Computed values

According to r²SCAN, monoclinic IrAsTe(0 0 1) surface (P21/c) (6.2 Å thick film) has an average nearest-neighbor distance ⟨dNN⟩ of 2.465 Å, a slab thickness between the outermost nuclei of 4.197 Å and a shortest interatomic distance of 2.381 Å.
According to GGA-PBEsol, hexagonal SnAuLa(11-20) surface (P63mc) (7.1 Å thick film) has an average nearest-neighbor distance ⟨dNN⟩ of 2.924 Å, a slab thickness between the outermost nuclei of 5.153 Å and a shortest interatomic distance of 2.771 Å.
According to r²SCAN, tetragonal La2MgCa(1 1 0) surface (P4/mmm) (14.1 Å thick film) has an average nearest-neighbor distance ⟨dNN⟩ of 3.413 Å, a slab thickness between the outermost nuclei of 11.72 Å and a shortest interatomic distance of 3.086 Å.
At the HSE level, monoclinic ZnSr2NAs(0 1 0) surface (P21/m) (6.0 Å thick film) shows an average nearest-neighbor distance ⟨dNN⟩ of 2.277 Å, a slab thickness between the outermost nuclei of 5.307 Å and a shortest interatomic distance of 1.835 Å.
At the r²SCAN level, orthorhombic In5NiPd6(0 0 1) surface (Immm) (12.9 Å thick film) shows an average nearest-neighbor distance ⟨dNN⟩ of 2.714 Å, a slab thickness between the outermost nuclei of 11.38 Å and a shortest interatomic distance of 2.651 Å.
At the GGA-PBEsol level, a (110) film of MnFeAl2 (about 8 Å thick, with V for the outermost Al) (remark: doubtful) shows an average nearest-neighbor distance ⟨dNN⟩ of 2.389 Å, a vertical height h between the lowest and highest atoms of 6.226 Å and a distance from a substituted site to the nearest host atom in the film of 2.281 Å.
According to r²SCAN, the (110) surface of TaNb2Al (P4/mmm) (11.9 Å film) has an average nearest-neighbor distance ⟨dNN⟩ of 2.782 Å, a slab thickness between the outermost nuclei of 10.12 Å and a shortest interatomic distance of 2.724 Å.
At the GGA-PBEsol level, hexagonal AuEuAs(11-20) surface (P63/mmc) (4.4 Å thick film) shows an average nearest-neighbor distance ⟨dNN⟩ of 2.702 Å, a slab thickness between the outermost nuclei of 2.307 Å and a shortest interatomic distance of 2.556 Å.